Computed values

When one NO molecule in glassy TiSi2O6 is calculated with PBE0-D3(BJ) on r²SCAN+rVV10 geometries (remark: not checked against measurements; a learned potential made the glass; the search can miss sites where the gas takes an electron or reacts; in some cells counted from a lower form of the glass, or the top is approximate, as no saddle converged), the energy barrier for diffusion along the easiest path through the glass (highest point minus lowest-energy site, median of 5 supercells) is 1.19 eV. We ran rev-vdW-DF2 on r²SCAN+rVV10 geometries on one Xe atom in amorphous SiBCN with 8% H (modelled as Si28B24N54C8H10) (remark: not checked against measurements; the glass is a bond-switching model; in some cells counted from a lower form of the glass, or what the saddle joins is unconfirmed, or a structure isn't fully relaxed, or the barrier is only a lower bound for its path, or one of the path's saddles is unconfirmed, so the barrier may be too low) and found that its energy barrier for diffusion along the easiest path through the glass (highest point minus lowest-energy site, median of 5 supercells) is 3.52 eV. When one N2 molecule in glassy Nb2O5 is calculated with rev-vdW-DF2 on r²SCAN+rVV10 geometries (remark: not checked against measurements; a learned potential made the glass; in some cells a lower path may be missing, or the energy may include a settling of the glass), the energy barrier for diffusion along the easiest path through the glass (highest point minus lowest-energy site, median of 5 supercells) is 2.18 eV. When one NH3 molecule in glassy GeSe2 (at one cell's bottleneck, centred 2 Å from the nearest atom of the undisturbed glass, closest contact H to Se 2.40 Å) is calculated with PBE0-D3(BJ) on r²SCAN+rVV10 geometries (remark: not checked against measurements; a learned potential made the glass; a lower path may be missing; counted from a lower form of the glass; the top is approximate, as no saddle converged), the diffusion barrier (highest point on the lowest-barrier path through the glass, relative to the lowest-energy site) is 0.91 eV.